## O vacancy with added 2 F near the interface of amorphous Al2O3 on SnO(001), in the amorphous Al2O3, 1.1 Å away from interface 1
HISS results
remark: one site in one model; shallow levels aren't counted
charge state stable throughout the band gap of SnO: 0.00 e